Calculated properties

B–N bond scission in BN* to give B* and N* on CsCl-structured RuSi(110) with mixed Ru/Si termination; rev-vdW-DF2 (remark: not checked against measurements; the surface itself rearranges); energy change of the surface reaction, each species adsorbed on its own 0.84 eV
W(110) bearing 0.9 terrace Cl per nm², etch step *WCl3 + *Cl → WCl4(g) (the W is an adatom, and takes Cl from the terrace), in-plane supercell area: 1.13 nm2; r²SCAN+rVV10 (remark: not checked against measurements; a structure isn't fully relaxed); ΔE_reaction (product adsorbed, most stable form found) 0.59 eV
the reaction CH3C(CH2)CH3* → CH3C(CH2)CH2* + H* on Mo(110); r²SCAN+rVV10//rev-vdW-DF2 (remark: not checked against measurements); energy change of the surface reaction, each species adsorbed on its own -1.02 eV
the reaction SiBrN(CH3)2* → SiN(CH3)2* + Br* on Si-terminated tetragonal WSi2(112); rev-vdW-DF2 (remark: not checked against measurements); energy change of the surface reaction, each species adsorbed on its own -0.16 eV
amorphous SiO2 with 4.1 OH/nm², reaction O-H* + SiMe2(C2H4CF3)(NMe2) → O-SiMe2(C2H4CF3)* + HNMe2 (SiMe2(C2H4CF3)(NMe2) = (dimethylamino)dimethyl(3,3,3-trifluoropropyl)silane), 1.45 nm² periodic slab model; rev-vdW-DF2//r²SCAN+rVV10 (remark: not checked against measurements; one patch of a glass that a learned potential made; the slab has a lower form); reaction energy from the separated reactants to the adsorbed products -1.46 eV; reaction energy between isolated reactants and isolated products -1.03 eV; by-product desorption energy 0.43 eV
hydroxylated monoclinic ZrO2(-111) with 4.5 bridging OH nm⁻², reaction O-H* + Hf(NMe2)4 → O-Hf(NMe2)3* + HNMe2 (Hf(NMe2)4 = tetrakis(dimethylamido)hafnium) at a full inhibitor layer of acetic acid (bound by AcOH + OH* → C2H3O2* + H2O; 4.5 per nm²), less one molecule per cell,, 1.33 nm² periodic slab model; r²SCAN+rVV10 (remark: not checked against measurements); reaction energy from the separated reactants to the adsorbed products -1.56 eV; reaction energy between isolated reactants and isolated products -1.91 eV
Co(CH2CHCH2)* → Co* + CH2CHCH2* on the Co/Si-terminated CoSi(100) surface; optB88-vdW//rev-vdW-DF2 (remark: this method puts whole depositions too far uphill); energy change of the surface reaction, each species adsorbed on its own 0.54 eV
the reaction CH3F* → CH3* + F* on Al/Rh-terminated RhAl(110); r²SCAN+rVV10//rev-vdW-DF2 (remark: not checked against measurements); energy change of the surface reaction, each species adsorbed on its own -1.34 eV
reaction CHCHC(O)CHC* + O* → CCHC(O)CHC* + OH* on the Ru(0001) surface; RPBE//rev-vdW-DF2 (remark: not checked against measurements); energy change of the surface reaction, each species adsorbed on its own 0.40 eV
dissociation of adsorbed CHNH into adsorbed HCN and an adsorbed H atom on Al-terminated γ-TiAl(110); RPBE//rev-vdW-DF2 (remark: not checked against measurements); energy change of the surface reaction, each species adsorbed on its own -0.72 eV
the reaction CH3CH2CH2* → CH3CHCH2* + H* on Co(0001); r²SCAN+rVV10//rev-vdW-DF2 (remark: not checked against measurements); energy change of the surface reaction, each species adsorbed on its own -0.37 eV
wurtzite CoO(0001) with 5.7 bridging OH per nm² (a model of cobalt's native oxide), reaction MoCl5 → MoCl5* (between the inhibitors) at a full inhibitor layer of aniline (bound by aniline + OH* → C6H6N* + H2O; 3.6 per nm²), 1.40 nm² cell; r²SCAN+rVV10 (remark: not checked against measurements); reaction energy from the separated reactants to the adsorbed products -2.76 eV
Si30C10O55H30 supercell representing OSG (SiCOH) with 1 terminal methyl per 3 Si, reaction Si-O + HCl → Si-Cl + H-O of one molecule with one Si-O bond, mean value for 3 representative bonds; r²SCAN+rVV10 (remark: this method missed its lab check on reaction energies; the glass is a bond-switching model); product-state energy with the free molecule plus empty glass as the zero of energy (negative = more stable) 0.91 eV
β-Si3N4(0001) with 6.0 OH/nm² and 6.0 NH/nm², reaction O-H* + MoCl5 → O-MoCl4* + HCl at a full inhibitor layer of (dimethylamino)trimethylsilane (bound by SiMe3(NMe2) + H* → SiC3H9* + C2H7N; 2.0 per nm²), 1.50 nm² periodic slab model; optB88-vdW//r²SCAN+rVV10 (remark: not checked against measurements; the slab has a lower form); reaction energy between isolated reactants and isolated products 0.65 eV
NiF2* ⟶ NiF* + F* at the Ni-terminated (100) facet of δ-phase Ni2Si (lattice constants b < a < c); r²SCAN+rVV10//rev-vdW-DF2 (remark: this method puts whole depositions too far uphill; a pose with a barely broken bond is lower); energy change of the surface reaction, each species adsorbed on its own -0.54 eV
the reaction CCHCHCCCHO* → CCHCHCCCO* + H* on Ir(211); optB88-vdW//rev-vdW-DF2 (remark: not checked against measurements); energy change of the surface reaction, each species adsorbed on its own -0.07 eV
the reaction Al(C2H5)(CH3)* → Al(CH3)* + C2H5* on Al-terminated Al3Ta(110); RPBE//rev-vdW-DF2 (remark: this method puts whole depositions too far uphill); energy change of the surface reaction, each species adsorbed on its own 0.13 eV
reaction AlCpCl2* → AlCl2* + (Cp)* on Al-terminated θ-CuAl2(001); rev-vdW-DF2 (remark: this method puts whole depositions too far uphill); energy change of the surface reaction, each species adsorbed on its own -0.05 eV
surface reaction SiHN(CH3)2(a) → SiN(CH3)2(a) + H(a) on the Si termination of hexagonal MoSi2(10-11); rev-vdW-DF2 (remark: not checked against measurements); energy change of the surface reaction, each species adsorbed on its own -0.24 eV
a-Ta2O5, reaction Ta-O + H2O → Ta-OH + H-O of one molecule with one Ta-O bond, breaking one 1.85 Å bond, chosen for its low saddle-point energy, between an attacked Ta with 5 O ligands and a leaving O linking 2 Ta at an angle of 134°; PBE0-D3(BJ) on r²SCAN+rVV10 geometries (remark: the same calculation in r2SCAN+rVV10 missed its lab check on reaction energies; a learned potential made the glass; other bonds change too; the search is unsure in glasses with a metal; the attacked bond doesn't fully break); product-state energy with the free molecule plus empty glass as the zero of energy (negative = more stable) -0.67 eV
HCOOH* dissociation to CHOH* + O* at the (111) surface of rhodium; optB88-vdW//rev-vdW-DF2 (remark: not checked against measurements); energy change of the surface reaction, each species adsorbed on its own 0.23 eV
otherwise bare Si(001)-(2×1) with one Ge atom immediately beneath the site, reaction BH2* → BH* + H* (decomposition of an adsorbed fragment; the group's H moves to a surface Si atom that is three or more bonds from its site, and its B atom bonds to a surface Si atom that is two bonds from its site) at the two atoms of one dimer (Si-BH2 and Si-H), 2.36 nm² simulation cell; r²SCAN+rVV10 (remark: not checked against measurements; the surface rearranged as it relaxed); ΔEr (product at best site found) -0.79 eV
amorphous HfO2 with 6.7 OH per nm², reaction [C6H6N]* + MoO2Cl2 → Cl* + [C6H6N]MoO2Cl at a full inhibitor layer of aniline (bound by aniline + OH* → C6H6N* + H2O; 4.2 per nm²), 1.19 nm² cell; optB88-vdW//r²SCAN+rVV10 (remark: not checked against measurements; in the adsorbed product the ligand only bridges to the surface; one patch of a glass that a learned potential made); reaction energy from the separated reactants to the adsorbed products 0.03 eV
reaction Mo((CH3)3CN)(NH2)* → Mo((CH3)3CNH)(NH)* on Mo/N-terminated β-Mo2N(001); RPBE//rev-vdW-DF2 (remark: this method puts whole depositions too far uphill; the program warned about an electronic state); energy change of the surface reaction, each species adsorbed on its own 0.43 eV